Q: What does DFT (PBEsol) give for the (11-20) surface of Rb2PtC2 (P-3m1) (5.5 Å film)?
A: The calculated direct band gap is 1.121 eV.

Q: What does r2SCAN meta-GGA give for S2Se2TaW (No. 187) (remark: doubtful)?
A: The electronic density of states near the Fermi level (within about 0.4 eV) is 0.364 states/eV per atom.